Calculated properties

- LuAlSi (Cmcm, orthorhombic): DFT (PBEsol) (remark: not checked against measurements) AFS (sum of spin-up and spin-down) 16.8 Å⁻², mean Fermi velocity vF 7.17 ×10⁵ m/s, DOS at EF 0.284 states/(eV atom)
- Pd2In (Pnma): r²SCAN + spin-orbit coupling (remark: not checked against measurements) AFS (sum of spin-up and spin-down) 23.5 Å⁻², mean Fermi velocity vF 7.15 ×10⁵ m/s, DOS at EF 0.409 states/(eV atom)